DFT results

Ti2AlN MAX phase, isolated As solute atom by r²SCAN (remark: it replaces Al; with a chemical potential of -0.78 eV for the replaced atom) => enthalpy of solution from the pure element -1.08 eV
trigonal Hf6CO [P-31c], isolated Cu solute atom by r²SCAN (remark: it replaces O; with a chemical potential of -5.67 eV for the replaced atom) => enthalpy of solution from the pure element 2.00 eV
hexagonal Ti3Rh2In3 [P-62m], isolated Al solute atom by r²SCAN (remark: it replaces In; with a chemical potential of -0.27 eV for the replaced atom) => enthalpy of solution from the pure element -0.54 eV
tetragonal BaNb7O9 [P4/mmm], isolated Ir solute atom by r²SCAN (remark: it replaces O; with a chemical potential of -4.47 eV for the replaced atom) => enthalpy of solution from the pure element 3.05 eV
orthorhombic Mn2CoGe [Imm2], isolated As solute atom by r²SCAN (remark: it replaces Ge; with a chemical potential of -0.23 eV for the replaced atom) => enthalpy of solution from the pure element 0.05 eV
mitrofanovite Pt3Te4, isolated Al solute atom by r2SCAN+rVV10 (remark: it replaces Te; with a chemical potential of -0.65 eV for the replaced atom) => enthalpy of solution from the pure element -0.61 eV
CoCu2Al7 [P4/mnc], dilute W solute by r²SCAN (remark: it replaces Cu; with a chemical potential of -0.51 eV for the replaced atom) => enthalpy of solution from the pure element 0.79 eV
D8m W5Si3, isolated Co solute atom by r²SCAN (remark: it replaces Si; with a chemical potential of -0.47 eV for the replaced atom) => enthalpy of solution from the pure element -0.55 eV
L10 CoPt [P4/mmm], isolated Sn solute atom by r²SCAN (remark: it replaces Co; with a chemical potential of -0.1 eV for the replaced atom) => enthalpy of solution from the pure element -0.44 eV
tetragonal SrAl4 [I4/mmm], isolated Fe solute atom by r²SCAN (remark: it replaces Al; with a chemical potential of -0.2 eV for the replaced atom) => enthalpy of solution from the pure element 0.28 eV
V3B2 [P4/mbm], dilute Fe solute by r²SCAN (remark: it replaces V; with a chemical potential of -0.31 eV for the replaced atom) => enthalpy of solution from the pure element 0.34 eV
Hf3Si2 [P4/mbm], dilute P solute by r²SCAN (remark: it replaces Si; with a chemical potential of -1.33 eV for the replaced atom) => enthalpy of solution from the pure element -2.31 eV
tetragonal V5SiC2 [I4/mcm], isolated Pt solute atom by r²SCAN (remark: it replaces Si; with a chemical potential of -1.33 eV for the replaced atom) => enthalpy of solution from the pure element 0.14 eV
hexagonal Mn3Ge [P63/mmc], dilute Ag solute by r²SCAN (remark: it replaces Ge; with a chemical potential of -0.48 eV for the replaced atom) => enthalpy of solution from the pure element 0.72 eV
orthorhombic Sr3Al2Ge2 [Immm], isolated Au solute atom by r²SCAN (remark: it replaces Al; with a chemical potential of -0.41 eV for the replaced atom) => enthalpy of solution from the pure element -1.01 eV
V5Se4 [C2/m], dilute Mn solute by r²SCAN (remark: it replaces V; with a chemical potential of 0.0 eV for the replaced atom) => enthalpy of solution from the pure element 0.27 eV